Simulation summary

r2SCAN ΔSCF on r2SCAN+rVV10 geometries predicts that an N atom (bonded to C and W, and to Mg of the surface) of intact adsorbed W(NtBu)2(NMe2)2 on MgO(100) (clean surface) (coverage = 0.57/nm2) (remark: its lab check passed, but had no case like this) has a N 1s core-level binding energy (CLBE, from the surface's pre-adsorption vacuum level, aligned to one measured peak) of 401.95 eV. rev-vdW-DF2 gives the reaction Rh(Me-amd)(CO)2* → Rh(Me-amd)(CO)* + CO* on Rh(111) precovered with 5.1 C2H5 per nm² (1.57 nm² cell, Me-amd: N,N'-dimethylacetamidinate) a Rh-O separation at the saddle point for the dissociating bond of 2.51 angstrom, a ν‡ (magnitude of the imaginary frequency, fixed slab) of 119 cm-1, a net Bader charge of the adsorbate at the transition state of -0.42 e and a change in forward activation energy on including zero-point energy of -0.04 eV. rev-vdW-DF2 predicts that B in place of one Al atom in the top plane of the Al-terminated NiAl(100) surface (remark: this method missed its lab check on pure metals) has a segregation energy E_seg with respect to the same type of site at a depth of 5.7 Å (negative if this site is favoured) of -1.09 eV. RPBE predicts that Mg substituting for Ru at the coincidence interface of RuAl(110) with Ti-terminated TiN(111) (one solute atom per 1.64 nm², matched at 13:21 surface cells, rotated by 11.3°, TiN strained by 1.7% and -1.2%) (remark: the same calculation in r2SCAN missed its lab check; an idealized interface, with no sites tried inside the TiN; the conductor would break within itself first) has a free-surface minus interface segregation energy per solute atom (Rice-Wang, negative = embrittling), with the solute on the RuAl fracture surface of -1.37 eV. r2SCAN predicts that Cl on C's site at the C core of the basal 30° Shockley partial in SiC (P63mc) (4H polytype, Burgers vector 1/3⟨1-100⟩, line along ⟨11-20⟩, glide plane (0001), core structure: glide set, with its core atoms paired along the line, one defect per 12.3 Å of line) (remark: this method missed its lab check in Si) has a binding energy to the dislocation (positive = attractive) for a mid-gap Fermi level, charge state +1 at the core and +3 in the bulk of 3.97 eV, an Eb to the dislocation (q = +2, Eb > 0 attractive) of 3.32 eV and an Eb to the dislocation (q = +1, Eb > 0 attractive) of 4.53 eV. PW6B95-D3(BJ)//ωB97X-D3(BJ) predicts that the gas-phase formation of NbClI₄ and SiCl₃I from NbI₅ and SiCl₄ via ligand exchange (remark: not checked against measurements) has a H(TS) − H(separated reactants) at 298 K on the singlet (S = 0) surface of 80.0 kJ mol⁻¹. PBEsol on HSE06 geometries gives zirconium incorporated on the hafnium sublattice next to yttrium incorporated on the hafnium sublattice in m-HfO₂ (charge 0, spin 1/2, about C1 symmetry, nucleus: Zr with 7 O at 1.99 to 2.26 Å, part of the defect, 3.72 Å from the atom with the most spin) (remark: the isotropic part lacks core polarization) an anisotropic component (A∥ − A_iso)/2 of the ⁹¹Zr hyperfine tensor of -0.07 MHz. rev-vdW-DF2 gives Al(N(CH₃)₂)2Cl → Al(N(CH₃)₂)Cl + N(CH₃)₂ (all species adsorbed, Ni₂Al₃(101̄1), Al termination) (remark: this method puts whole depositions too far uphill) a reaction energy for separately adsorbed reactants and products of 0.21 eV.